Computed values

With r²SCAN, we obtain for a (111)-oriented surface of L12 TiPt<sub>3</sub> (Pm-3m) (13.5 Å film) an average nearest-neighbor distance ⟨d<sub>NN</sub>⟩ of 2.659 angstrom, a geometric slab thickness excluding atomic radii of 11.35 angstrom and a shortest interatomic distance of 2.578 angstrom.
Calculations on a (100)-oriented surface of monoclinic Pt<sub>2</sub>NiTe<sub>3</sub> (C2/m) (8.3 Å film) with GGA-PBEsol (remark: doubtful) yield a shortest interatomic distance of 2.416 angstrom.
Calculations on a (010)-oriented surface of orthorhombic GaAl<sub>2</sub>P<sub>3</sub> (Imm2) (5.8 Å film) with GGA-PBE yield an E<sub>vac</sub> − E<sub>CBM</sub> of 4.91 eV.
With GGA-PBEsol, we obtain for a (11-20)-oriented surface of rhombohedral Si<sub>2</sub>CGe (R3m) (10.1 Å film) an electron work function of 4.49 eV.
Calculations on diaspore (HAlO2) (Pnma) with HSE yield a calculated max. energy gap near E<sub>F</sub> of 7.871 eV and a calculated HOMO-LUMO energy gap ΔE<sub>HL</sub> of 7.871 eV.
With GGA-PBEsol, we obtain for a (010) film of NiCu5 (about 11 Å thick, with Ag for the outermost Cu) an average nearest-neighbor distance ⟨d<sub>NN</sub>⟩ of 2.519 angstrom, a vertical distance between the top and bottom atoms of 10.55 angstrom and a nearest-neighbour distance from a substitution site to the rest of the slab of 2.572 angstrom.
With r²SCAN, we obtain for a neutral Sn antisite on the Ge site (Sn<sub>Ge</sub>) in trigonal GeSi<sub>3</sub>C<sub>3</sub>Sn (P3m1) (32-atom cell) a mean radial displacement of the defect's first coordination shell (positive outward) of 0.353 angstrom and a displacement d<sub>max</sub> of the most displaced host atom of 0.470 angstrom.
With r²SCAN, we obtain for trigonal Sc<sub>2</sub>Ga<sub>3</sub>AlN<sub>6</sub> (P3m1) a calculated max. energy gap near E<sub>F</sub> of 1.828 eV and a calculated HOMO-LUMO energy gap ΔE<sub>HL</sub> of 1.828 eV.
Calculations on a neutral Al vacancy in Ga2AlPAs2 (I-4m2) (30-atom cell) with GGA-PBEsol yield a mean radial displacement of the defect's first coordination shell (positive outward) of -0.326 angstrom and a displacement d<sub>max</sub> of the most displaced host atom of 0.338 angstrom.
Calculations on orthorhombic MnFePdPt<sub>5</sub> (Amm2) with GGA-PBE yield a calculated density of 16.52 g/cm^3, an average nearest-neighbor distance ⟨d<sub>NN</sub>⟩ of 2.750 angstrom, a unit-cell parameter a of 3.925 angstrom, a unit cell dimension b of 7.817 angstrom, a cell length c of 7.816 angstrom and an average distance d<sub>avg</sub> from Pt to the 12 nearest atoms of 2.767 angstrom.
With GGA-PBEsol, we obtain for a (010)-oriented surface of monoclinic Li<sub>2</sub>GaAlO<sub>4</sub> (C2/m) (7.1 Å film) an average nearest-neighbor distance ⟨d<sub>NN</sub>⟩ of 1.896 angstrom, a geometric slab thickness excluding atomic radii of 5.833 angstrom and a shortest interatomic distance of 1.754 angstrom.
Measurements on CrSi (P213) find a work function of 3.47 eV (298 K). Calculations on a (001)-oriented surface of cubic CrSi (P2<sub>1</sub>3) (9.1 Å film) with r²SCAN (remark: doubtful) yield an electron work function of 4.40 eV.
With GGA-PBEsol, we obtain for a (10-10)-oriented surface of rhombohedral Li<sub>2</sub>HCl (R-3m) (6.7 Å film) an E<sub>vac</sub> − E<sub>CBM</sub> of 1.81 eV.
With GGA-PBE, we obtain for a neutral vacancy on the Sn sublattice (V<sub>Sn</sub>) in Cs<sub>2</sub>SnI<sub>6</sub> double perovskite (36-atom cell) a calculated max. energy gap near E<sub>F</sub> of 0.206 eV and a calculated HOMO-LUMO energy gap ΔE<sub>HL</sub> of 0.000 eV.
Calculations on tetragonal MgZn<sub>4</sub>O<sub>5</sub> (I4/mmm) with rigid-ion Morse (force field) yield an average volume per atom of 9.1 Å³ per atom.
Calculations on NiAs-type ZrTe with MACE-MPA-0 (machine-learned potential) yield an E<sub>form</sub> of -0.87 eV per atom.
With r²SCAN, we obtain for a (11-20)-oriented surface of trigonal In<sub>3</sub>P<sub>2</sub>As (P3m1) (4.2 Å film) a γ<sub>surf</sub> of 0.54 J/m2.
In the lab, Al (fcc, Fm-3m) shows a density of 2.7 g/cm³. Calculations on Al (I4/mmm) with GGA-PBEsol yield a calculated density of 2.763 g/cm^3 and an average distance d<sub>avg</sub> from Al to the 12 nearest atoms of 2.841 angstrom.
Calculations on the (111) surface of VPt3 (Pm-3m) (6.8 Å film) with r²SCAN (remark: doubtful: it includes the strain energy of another functional's geometry) yield a γ<sub>surf</sub> of 1.95 J/m2.
Calculations on a (110)-oriented surface of chalcopyrite CuInTe<sub>2</sub> (6.7 Å film) with GGA-PBEsol (remark: doubtful: it includes the strain energy of another functional's geometry) yield a γ<sub>surf</sub> of 0.35 J/m2.
Calculations on a Mn-on-Zn substitution (Mn<sub>Zn</sub>) in tetragonal MgZnO<sub>2</sub> (P-4m2) (1 in 8) with DFT-LDA (remark: doubtful) yield a substitution energy of 1.10 eV.
With GGA-PBE, we obtain for a (11-20)-oriented surface of rhombohedral MgNiO<sub>2</sub> (R-3m) (6.0 Å film) an electron work function of 4.15 eV.
With MACE-MPA-0 (machine-learned potential), we obtain for Ba2GeSe2S2 (P21/m) a frequency of the highest optical mode at Γ in the computed cell of 343.2 1/cm.
With r2SCAN+D3(BJ), we obtain for a neutral Se-on-Mo antisite (site 1 of 4) in Mo4SSe7 (P3m1) (36-atom cell, from the pure elements) a formation energy of 5.38 eV.